r2SCAN+rVV10 run on isolated slab with 6 metal-atom layers built from bulk antipolar Pbca Hf0.5Zr0.5O2 in the (010) orientation, indexed with a = 10.0 Å, b = 5.2 Å, c = 5.1 Å, alternating Hf/Zr layers, coverage of 2 H2O per 51 Å² surface cell on each side (remark: not checked against measurements) finished: ΔE vs. bulk m-phase (P21/c) and free H2O at 0 K = 172.0 meV per cation, bulk energy difference ΔE, parent phase minus monoclinic (P21/c) phase = 21.6 meV per cation
one-shot HSE06 on r2SCAN+rVV10 orbitals and geometries run on isolated slab with 6 metal-atom layers built from bulk antipolar Pbca HfO2 in the (100) orientation, indexed with a = 10.0 Å, b = 5.2 Å, c = 5.0 Å, coverage of 1 H2O per 26 Å² on each surface (remark: not checked against measurements) finished: ΔE vs. bulk m-phase (P21/c) and free H2O at 0 K = 288.5 meV per cation, bulk energy difference ΔE, parent phase minus monoclinic (P21/c) phase = 56.9 meV per cation
PBEsol on r2SCAN+rVV10 geometries run on slab model of the tetragonal ZrO2 (112) surface (P42/nmc, free-standing, 8 cation layers), indexed with a = 3.6 Å, b = 3.6 Å, c = 5.2 Å, coverage of 5 H2O per 37 Å² on each surface (remark: not checked against measurements; it may have no barrier to the lower form; only metastable) finished: ΔE vs. bulk m-phase (P21/c) and free H2O at 0 K = -159.9 meV per cation